Task: estimate the G0W0@ωB97X-D3(BJ)//ωB97X-D3(BJ) result for gaseous S(OiPr)2 (name: diisopropoxosulfur) (remark: not checked against measurements).
Answer: binding energy of occupied level 17, counted from the highest, with levels of like energy grouped 21.4 eV, binding energy of occupied level 18, counted from the highest, with levels of like energy grouped 22.6 eV, binding energy of occupied level 19, counted from the highest, with levels of like energy grouped 24.9 eV, binding energy of occupied level 20, counted from the highest, with levels of like energy grouped 25.3 eV, binding energy of occupied level 21, counted from the highest, with levels of like energy grouped 31.3 eV and binding energy of occupied level 22, counted from the highest, with levels of like energy grouped 32.4 eV

Task: estimate the G0W0@ωB97X-D3(BJ)//ωB97X-D3(BJ) result for gaseous GeCl3(NEt2) (name: trichloro(diethylamino)germane) (remark: not checked against measurements).
Answer: binding energy of occupied level 17, counted from the highest, with levels of like energy grouped 21.4 eV, binding energy of occupied level 18, counted from the highest, with levels of like energy grouped 23.5 eV, binding energy of occupied level 19, counted from the highest, with levels of like energy grouped 24.7 eV, binding energy of occupied level 20, counted from the highest, with levels of like energy grouped 25.0 eV, binding energy of occupied level 21, counted from the highest, with levels of like energy grouped 26.1 eV and binding energy of occupied level 22, counted from the highest, with levels of like energy grouped 28.3 eV